Computed values

| Formula | Symmetry | System | Method | Remark | Result |
|---|---|---|---|---|---|
| O interstitial in an amorphous In-Ga mixed oxide (In:Ga = 2:1 by moles of metal) | - | at a site where it rests at charge 0 as a peroxide ion, with O bonded to Ga at 2.03 Å, In at 2.17 Å, In at 2.58 Å, and O bonded to Ga at 2.13 Å, In at 2.23 Å, Fermi level at the conduction band minimum, against ½O2 | HSE06 (relaxed in HSE06) | a learned potential made the glass; not checked against measurements, and a related check on crystals missed; one site in one model | energy required to form the defect in charge state 0 0.70 eV; energy required to form the defect in charge state -1 0.91 eV; energy required to form the defect in charge state -2 -0.31 eV |
| gaseous InH | - | name: indium monohydride | binary-encounter-Bethe (BEB) theory on Hartree-Fock orbitals with an ωB97M-V threshold | not checked against measurements | total electron ionization cross section at 70 eV 5.21 Å²; total electron ionization cross section at 100 eV 4.90 Å²; total electron ionization cross section at 200 eV 3.86 Å²; total electron ionization cross section at 500 eV 2.35 Å²; total electron ionization cross section at 1000 eV 1.46 Å² |
| carbon dangling bond back-bonded to three silicon atoms near the interface of SiO2 with the (11-20) face of 4H-SiC | - | 0.9 Å on the 4H-SiC side of interface 2 | TASK | one site in one model; the same calculation in HSE06 failed its lab check | effective correlation energy U for defect charge q = 0 1.80 eV |
| Ge(100)-(2×1), with one SH and one H on each dimer, and every SH on the same side of the row | - | etch step (*Ge)2(*GeH)Ge(SH) + HF(g) + HF(g) → (*Ge)2(*GeH)GeF + HF(g) + H2S(g) (HF replacing SH, with a second HF as the proton's relay), at a site where one Ge atom starts bonded to S at 2.26, Ge at 2.45, Ge at 2.46, Ge at 2.50 Å, 1.28 nm² cell | rev-vdW-DF2//r2SCAN+rVV10 | not checked against measurements | co-adsorption energy of both molecules before reaction (negative if bound) -0.83 eV; ΔEr from isolated reactants to desorbed products 0.15 eV; reaction energy from the separated reactants to the adsorbed products, before desorption -0.53 eV; combined desorption energy of the two gas-phase products 0.68 eV |
| amorphous SiO2 with 4.1 OH groups/nm² | - | C atom (in C6H14NSi; bonded to 2 H and 2 C; one of 2 alike) of the adsorbed product of the step O-H* + SiMe3(NC4H8) → O-SiMe2(NC4H8)* + CH4, coverage = 0.69/nm2 | PBEsol ΔSCF on r2SCAN+rVV10 geometries | not checked against measurements; one small patch, and a learned potential made the glass; the surface is metastable, as it has a lower form; the product may have lower forms | core-level C 1s binding-energy shift (relative to C bonded to 2 H and 2 C in gaseous SiMe3(NC4H8)) -0.16 eV |
| CHC(C)C* → CCC* + CH* on Ni(111) | - | - | r2SCAN+rVV10//rev-vdW-DF2 | the same calculation in rev-vdW-DF2 missed its lab check | Ea from the adsorbed reactant 0.35 eV |
| (111)-oriented CoSi2 with a bare surface ending in the atomic planes Si, Co, Si | - | C atom (bonded to 2 H, C and S) of intact adsorbed EtSH, coverage = 0.91/nm2 | r2SCAN ΔSCF on r2SCAN+rVV10 geometries | its lab check passed, but had no case like this | BE(C 1s) relative to the Fermi edge with single-line experimental calibration 284.83 eV |
| amorphous Ga-Zn oxide (Ga:Zn = 1:5) | - | Zn atom (bonded to 4 O at 1.89 to 2.10 Å) (the higher in coupling of 2 such), defect-free, quenched sample 2 | r2SCAN | such values missed their lab check; a learned potential made the glass | QCC C_Q for Zn-67 26.4 MHz; electric-field-gradient (EFG) asymmetry η 0.04 |
| SiH2I2 on the Si(100)-(2×1):Cl surface, one Cl on every dimer atom | - | molecularly adsorbed at 0.85 per nm² | ωB97M-V//r2SCAN+rVV10 | not checked against measurements; at best metastable, as a reacted form is lower in r2SCAN+rVV10 | electronic adsorption energy ΔE_ads, exothermic negative -0.39 eV |
| corundum (Al2O3) | - | nitrogen incorporated on the oxygen sublattice neighboring nitrogen incorporated on the oxygen sublattice, charge -1, spin 1/2, about C1 symmetry, nucleus: Al with 5 O at 1.87 to 1.98 Å and 1 N at 1.88 Å, 1.88 Å from the atom with the most spin | r2SCAN on HSE06 geometries | the isotropic part lacks core polarization | isotropic component of the aluminum-27 hyperfine interaction -18.5 MHz; b(²⁷Al) = (A∥ − A_iso)/2 1.32 MHz |
| sinoite (N2OSi2) | - | bismuth incorporated on the silicon sublattice, charge +1, atom: N with 2 Si at 1.73 Å and 1 Bi at 2.03 Å, 2.0 Å from the defect | r2SCAN | - | N Bader charge q (ground state) -1.87 e; change in N Bader charge relative to the perfect crystal 0.44 e |
| Mo(CH2CHCH2)(CO)2* → Mo(CO)2* + CH2CHCH2* on Mo(110) | - | - | r2SCAN+rVV10//rev-vdW-DF2 | the same calculation in rev-vdW-DF2 missed its lab check; the barrier may be too low, as DFT didn't follow the whole path | Ea from the adsorbed reactant 0.68 eV |
| BN | F-43m | interstitial H, with the pure elements as reservoirs | r2SCAN with HSE06 band edges | not checked against measurements | defect formation energy E^f for a mid-gap Fermi level 4.17 eV; energetically most favorable charge state, Fermi level halfway between VBM and CBM 1 e |
| NH3 adlayer on the Al-terminated RuAl(100) surface | - | slab cell with a surface area of 1.07 nm² | r2SCAN+rVV10//rev-vdW-DF2 | not checked against measurements; the program warned about an electronic state | adsorption energy per adsorbate averaged over the adlayer, 5.6 per square nanometre, negative if bound -0.76 eV; adsorption energy per adsorbate averaged over the adlayer, 7.4 per square nanometre, negative if bound -0.64 eV |
| Si42C10O64 model of amorphous silicon oxycarbide containing 9 at.% carbon and no hydrogen | - | reaction Si-O + NH3 → Si-NH2 + H-O of one molecule with one Si-O bond, representative scissile bond of 1.61 Å, attacked Si center 4-fold coordinated by O, departing O 2-fold by Si with a bond angle of 122° | rev-vdW-DF2 on r2SCAN+rVV10 geometries | not checked against measurements; the glass is a bond-switching model | ΔE(free molecule + empty glass → pre-reaction complex) -0.36 eV |
| t-HfO2 (space group P42/nmc) with 6.25% Y on cation sites, 1.56% compensating V_O and 3.12% uncompensated V_O, each per O site | - | zero external stress, random alloy modelled by one Hf30Y2O61 SQS | r2SCAN+rVV10 | - | CN_eff(Y) 7.7; mean bond distance of Y to its bonded neighbours 2.316 Å; CN_eff(Hf) 6.5; mean bond distance of Hf to its bonded neighbours 2.138 Å; CN_eff(O) 3.4; mean bond distance of O to its bonded neighbours 2.146 Å |
| InP(110) clean surface | - | reaction Si (adatom) + In (top layer) → Si (top layer) + In (adatom) (an adatom's exchange into the top layer), in-plane supercell area 1.47 nm² | transition-state theory on HSE06-D3(BJ)//r2SCAN+rVV10 | not checked against measurements | common logarithm of the reaction rate constant over the barrier (s⁻¹) at T = 400 °C 8.7; common logarithm of the reaction rate constant over the barrier (s⁻¹) at T = 550 °C 9.4; common logarithm of the reaction rate constant over the barrier (s⁻¹) at T = 700 °C 9.9 |
| tBuCOOH adsorbed on TiN(111), with a full layer of O in the places of the next N | - | coverage 1.08 per nm², intact | rev-vdW-DF2 | not checked against measurements; an idealized termination; at best metastable, as a reacted form is lower in r2SCAN+rVV10; a bond of the surface opens | electronic adsorption energy ΔE_ads, exothermic negative -0.80 eV |
| amorphous form of Ga2O3 | - | O atom (bonded to 3 Ga; 3.37 Å from the defect) at an O vacancy (charge +2; the missing O was bonded to 3 Ga; nearest metals Ga at 2.6 Å, Ga at 2.8 Å, Ga at 2.8 Å, Ga at 3.0 Å and Ga at 3.2 Å) | r2SCAN | not checked against measurements; a learned potential made the glass; without the cell's charged background, about 0.2 eV higher per unit of positive charge; with the core hole its sign may differ | initial-state O 1s core-level shift (CLS) from the mean O binding energy in the defect-free film -0.51 eV; initial-state chemical shift of the O 1s XPS binding energy from the same atom's defect-free value 0.12 eV |
| gaseous InMe3(NH3) | - | name: amminetrimethylindium | ωB97M-V//ωB97X-D3(BJ) | - | energy of the optimised cation relative to the vertically ionised molecule -1.05 eV |
| two-atom system of uncharged Rb and Pt in free space | - | pair energy minus the sum of the isolated-atom energies, lowest state found | scalar-relativistic LDA | not checked against measurements; lacks spin-orbit coupling, which matters here | interaction energy at a separation of 1.8 Å 2.132 eV; interaction energy at a separation of 2 Å -1.376 eV; interaction energy at a separation of 2.2 Å -2.572 eV |
| the gas-phase reaction BH2(NH2) → BH(NH2) + H | - | - | PBE0-D3(BJ) | - | B-H bond length to the leaving ligand in the reactant 1.196 Å; overall Wiberg-Mayer bond order between the leaving ligand and the rest of the complex 0.98; relaxed force constant (1/compliance constant) of the scissile bond 371 N/m; Bader charge of the leaving ligand in the reactant -0.64 e; vertical electronic dissociation energy (unrelaxed fragments) 451 kJ mol⁻¹ |
| amorphous InGaZnO4 with 6.9 OH groups/nm² | - | surface Ga atom (bonded to 4 O; 4.6 Å below the adsorbate-free surface's top heavy atom) beside the adsorbed product of the step O-H* + O-Mg(C5H5)* → (O)2Mg* + CpH (earlier: MgCp2 binds at O-H and loses Cp as CpH), coverage = 0.86/nm2 | r2SCAN ΔSCF on r2SCAN+rVV10 geometries | its lab check passed, but had no case like this; one small patch, and a learned potential made the glass; the surface is metastable, as it has a lower form; the product may have lower forms | ΔBE(Ga 2p3/2) vs. the substrate peak 0.07 eV; initial-state part of BE(Ga 2p3/2) − BE(substrate Ga 2p3/2) 0.07 eV; ΔBE_final(Ga 2p3/2) vs. substrate peak 0.00 eV |
| antipolar Pbca phase of Hf0.5Zr0.5O2 with 6.25% Si substitution on the cation sublattice | - | lattice-matched to the polar phase's (001) plane under -2% biaxial strain, own minimum-energy orientation, cation disorder from a single Hf15Zr15Si2O64 SQS | PBEsol | not checked against measurements | short lattice constant of the pseudocubic cell 4.918 Å; middle pseudocubic lattice parameter 5.089 Å; longest cell edge in the pseudocubic setting 5.177 Å |